formula	method	Ti-N bond length in the transition state (breaking bond) [Å]	magnitude of the imaginary vibrational wavenumber at the saddle point, slab kept rigid [1/cm]	net charge on the adsorbate at the saddle point (Bader partitioning) [e]	zero-point vibrational energy correction to the forward reaction barrier [eV]
the reaction Ti(N(CH3)2)2(NH)Cl* → Ti(N(CH3)2)2Cl* + NH* on N/Ti-terminated TiN(100)	rev-vdW-DF2	3.49	178	-1.06	-0.06